Formula	Space group	Case	Theory	Remark	IP [eV]
rhombohedral ordered Ga₀.₅Al₀.₅P₀.₅Sb₀.₅	R3m	(112̄0) face, 6.2 Å slab	PBE	-	4.86
beta-Ga2O3	C2/m	(100) surface, 12.1 Å film	PBE+D4	-	7.03
trigonal ordered In₀.₂₅Ga₀.₇₅P	P3m1	(112̄0) face, 4.0 Å slab	PBE	-	5.73
rhombohedral ordered Cd₀.₅Zn₀.₅Se₀.₅Te₀.₅	R3m	(112̄0) face, 6.4 Å slab	PBEsol	-	5.43
rhombohedral GaInAsBi	R3m	(112̄0) face, 6.7 Å slab	PBEsol	-	4.43
BiSbSeS₂	-	2D form	PBE+D3(BJ)	-	5.75
trigonal Si₃Ge₂Sn	P3m1	(112̄0) face, H-terminated 4.1 Å slab	RPBE	-	4.97
tetragonal ordered In₀.₈Ga₀.₂Sb	I4̄m2	(100) face, 7.0 Å slab	optB88-vdW	-	4.73
monoclinic ordered HgS₀.₅Se₀.₅	Cm	(010) face, 10.6 Å slab	PBE	-	5.42
BiSbSeTe₂	-	2D form	PBE	doubtful	5.68
ZrO2	P42/nmc	(100) surface, 9.1 Å film	HSEsol	-	6.11
hexagonal CaFCl	P6₃/mmc	(112̄0) face, 7.8 Å slab	PBE+D3(BJ)	-	7.06
GaAl2Bi3	Imm2	(010) surface, 20.2 Å film	r2SCAN+D4	-	4.35
trigonal ordered Ga₀.₅Al₀.₅BN₂	P3m1	(112̄0) face, 5.7 Å slab	AM05	-	5.04
WMoS2Se2	Pm	sheet, 2 layers	HSE06@PBE	doubtful	5.95
tetragonal NaAgO	I4/mmm	(110) face, 6.6 Å slab	PBE+D3	-	3.81